* Ti at the Σ5 (001) twist grain boundary in bcc Mo, substituting for Mo, 1.01 solute atoms per nm²: PBEsol + Landauer transport (remark: the same calculation in r2SCAN missed its lab check on pure metals' clean boundaries; the solute hardly binds there; the solute's site lies off the boundary plane; may not be converged) solute-induced increase in specific grain boundary resistance 0.010 fΩ m², resistance-area product 1.08 fΩ m², mean electron reflectance 57.8 %, Landauer–Büttiker conductance per unit area 0.5367 ×10¹⁵ S/m²
* Cl at the Σ7 (21-30) symmetric tilt boundary about [0001] in hcp Ru, substituting for Ru, 1.64 solute atoms per nm²: r²SCAN + Landauer transport (remark: this method missed its lab check on pure metals' clean boundaries) solute-induced increase in specific grain boundary resistance 0.181 fΩ m², resistance-area product 0.757 fΩ m², mean electron reflectance 52.6 %, Landauer–Büttiker conductance per unit area 0.6951 ×10¹⁵ S/m²
* ruthenium on the Al sublattice at the Σ3 (112)[1-10] symmetric tilt grain boundary in NiAl with the CsCl structure, 2.49 solute atoms per nm²: LAK + Landauer transport (remark: the same calculation in r2SCAN missed its lab check on pure metals' clean boundaries; a lower, rearranged form isn't counted; the solute changed the boundary's structure; may not be converged) solute-induced increase in specific grain boundary resistance 0.235 fΩ m², resistance-area product 0.541 fΩ m², mean electron reflectance 36.1 %, Landauer–Büttiker conductance per unit area 0.6674 ×10¹⁵ S/m²
* tantalum at a Σ3 (112)[1-10] symmetrical tilt grain boundary in face-centered cubic copper, substituting for Cu, 3.19 solute atoms per nm²: r²SCAN + Landauer transport (remark: this method missed its lab check on pure metals' clean boundaries; may not be converged) solute-induced increase in specific grain boundary resistance 0.745 fΩ m², resistance-area product 0.850 fΩ m², mean electron reflectance 49.0 %, Landauer–Büttiker conductance per unit area 0.5763 ×10¹⁵ S/m²